First-principles data

Q: What does r2SCAN on r2SCAN+rVV10 geometries give for a surface Ga atom (bonded to 4 O, and to N of the adsorbate; 1.8 Å below the adsorbate-free surface's top heavy atom) beside the adsorbed product of the step OH* + aniline → NHPh* + H2O on hydroxylated (010) face of beta-Ga₂O₃ bearing 5.8 terminal and 5.8 bridging OH groups per square nanometer (θ = 0.73 nm⁻²) (remark: the product may have lower forms)?
A: The Ga Bader charge (ground state) is 1.90 e and the final-state Bader charge of Ga, including the core-hole charge is 2.27 e.

Q: What does r2SCAN give for Ga interstitial in a-SiO₂ (q = +2, average of the lowest-energy sites of the cells) (remark: a learned potential made the glass)?
A: The Bader charge of Ga is 1.43 e and the net magnetic moment (spin) is 1 μ_B.

Q: What does r2SCAN give for the Ga(Ag) defect in Ag in Fm-3m (108 atoms in the defect-free supercell)?
A: The Bader charge on Ga is 0.27 e, the d_min(Ga-Ag) is 2.89 Å, the Ga off-site displacement is 0.00 Å, the CN(Ga) is 12, the Ω_rel is -2.1 Å3 and the hydrostatic component of the elastic dipole, Tr(P)/3 is -1.4 eV.

Q: What does r2SCAN give for the (Hf(In)–V(Ga)) defect complex in GaInO₄Zn in P2/m (ordered Ga/Zn rows, defect charge -2, site: In, nearest neighbors: 6 × O at 2.15–2.21 Å)?
A: The net Bader charge of one gallium atom located 4.4 Å from the centre of the defect is 1.93 e, the net Bader charge of one zinc atom located 4.4 Å from the centre of the defect is 1.35 e and the net Bader charge of one oxygen atom located 5.5 Å from the centre of the defect is -1.31 e.